| compound | functional | remark | upper limit of log10 k∞ (k∞ in s⁻¹) at 200 °C | upper limit of log10 k∞ (k∞ in s⁻¹) at 300 °C | upper limit of log10 k∞ (k∞ in s⁻¹) at 400 °C |
|---|---|---|---|---|---|
| the gas-phase reaction Hf(OH)(OMe)3 → Hf(OMe)3 + OH | a collision-limit estimate on ωB97M(2)//PBE0-D3(BJ) | not checked against measurements | -40.6 | -30.3 | -23.1 |
| the gas-phase reaction Sn(NH2)(NMe2)3 → Sn(NH2)(NMe2)2 + NMe2 | a collision-limit estimate on r2SCAN-D4//PBE0-D3(BJ) | not checked against measurements | -0.3 | 3.3 | 5.8 |